DFT results

| Formula | Case | Theory | Remark | Result |
|---|---|---|---|---|
| Ge(100)-(2×1), SH + H on every dimer, non-alternating (all SH on the same side of the dimer row) | reaction S-H* + WF6 → S-WF5* + HF (first ligand exchange), 1.28 nm² slab cell | HSE06-D3(BJ)//r²SCAN+rVV10 with a ωB97M-V cluster correction | not checked against measurements | adsorption energy before reaction (negative if bound) -0.36 eV; reaction energy (from the separated reactants to the separated products) 0.30 eV; reaction energy (from the separated reactants to the adsorbed products, before desorption) 0.14 eV; desorption energy of the gaseous product 0.16 eV |
| (101)-oriented alpha-cristobalite SiO2 with a silanol number of 4.9 OH/nm2 (all single silanols) | reaction La-O-H* + TiCl4 → La-O-TiCl3* + HCl (next cycle's ligand exchange; following O-H* + LaCp3 → O-La(C5H5)2* + CpH and then O-La(C5H5)2* + H2O → O-La(C5H5)(OH)* + CpH and then O-La(C5H5)(OH)* + H2O → O-La(OH)2* + CpH; the grafted La is bonded to two O and two OH of the surface), periodic cell with a 1.63 nm² cross section | RPBE//r²SCAN+rVV10 | not checked against measurements; the starting surface has a lower form | adsorption energy before reaction (negative if bound) -0.76 eV; reaction energy (from the separated reactants to the separated products) -0.55 eV; reaction energy (from the separated reactants to the separated products, at the best site found) -0.19 eV; reaction energy (from the separated reactants to the adsorbed products, before desorption) -0.46 eV; desorption energy of the gaseous product -0.09 eV |